We ran optB88-vdW on monoclinic tungsten diphosphide (C2/m, #12) and found that its density of states within about 0.2 eV of the Fermi energy is 0.309 states/eV per atom.
We ran RPBE on monoclinic Al₄SiO₈(001) surface (C2/m, #12) (t_film = 22.1 Å) and found that its E_vac − E_CBM is 3.7 eV.
When a Sb atom occupying a Si lattice site (SbSi) (next to 4 Hf, 2 Si and 3 Ti) in monoclinic ordered Hf₀.₅Ti₀.₅Si (P2₁/m, #11) (sublattice concentration 1/16) is calculated with PET-OMAD-S (machine-learned potential), the energy of substitution is 2.0 eV.
When the (100) surface of AgAuTe (Cmcm) (4.4 Å film) is calculated with DFT (PBEsol), the mean NN distance is 2.620 Å, the slab thickness between the outermost nuclei is 3.567 Å and the closest atom–atom distance is 2.614 Å.
We ran PW91 on tetragonal YNi₂Si₂ (I4/mmm, #139) and found that its density of states within about 0.2 eV of the Fermi energy is 0.623 states/eV per atom.
When rhombohedral GST124(101̄1) surface (R3̄m, #166) (t_film = 7.3 Å) is calculated with DFT (PBEsol), the density of states within about 0.2 eV of the Fermi energy is 0.504 states/eV per atom.
We ran DFT (PBEsol) on a neutral In vacancy (next to 4 P) in In3P2As (P3m1) (24-atom cell, from the pure elements) (remark: doubtful) and found that its formation enthalpy is 3.9 eV.
We ran DFT (PBEsol) on tetragonal NaZnAs(100) surface (P4/nmm, #129) (t_film = 6.2 Å) (remark: doubtful: the gap is so narrow that the bands may be crossed or inverted) and found that its calculated band-gap energy is 0.1 eV.
We ran PBE+D3(BJ) on monoclinic ordered InSe₀.₅S₀.₅ (Cm, #8) and found that its formation energy from the elements is -0.5 eV atom⁻¹.
We ran MACE-MPA-0 (machine-learned potential) on monoclinic Ni₃In₂Bi₂ (C2/m, #12) and found that its arithmetic mean of the Voigt and Reuss shear moduli is 26.60 GPa and its Hill-averaged Young's modulus is 69.85 GPa.
We ran DFT (PBEsol) on monoclinic ordered SnSe₀.₅Te₀.₅(100) surface (C2/m, #12) (t_film = 7.1 Å) and found that its WF is 4.2 eV.
We ran r2SCAN meta-GGA on trigonal Ga₂NP(112̄0) surface (P3m1, #156) (t_film = 7.0 Å) and found that its E_vac − E_CBM is 4.1 eV.